Simulation summary

| formula | symmetry | system | theory | result |
|---|---|---|---|---|
| monoclinic C3CaNb2 | No. 12 | - | r²SCAN | volume 12 Å³/atom |
| rhombohedral NaO3Pa | No. 161 | - | r2SCAN+rVV10 | shear modulus G 54 GPa; Young's modulus (Y) 139 GPa |
| rhombohedral N2NaTa | No. 166 | (10-17) facet | r²SCAN | γ_surf 1.1 J m-2 |
| triclinic As2Cs24Sn7Te23 | No. 1 | (1 0 0) facet | r²SCAN | γ_surf 0.2 J m-2 |
| monoclinic Ge16Hf15Pt | No. 8 | - | r²SCAN | volume 18 Å³/atom |
| α-O8Pb3V2 | No. 5 | - | r²SCAN | magnetic moment 0.0 μ_B/atom |
| V2O5 | P4/n | element: Li | HSE | average binding energy of interstitial Li 3.33 eV; average Li intercalation voltage 3.33 V; volume expansion upon Li insertion 9.7 %; calculated E_g after Li filling 3.22 eV |
| hexagonal O2RbSc | No. 194 | - | r²SCAN | magnetic moment 0.0 μ_B/atom |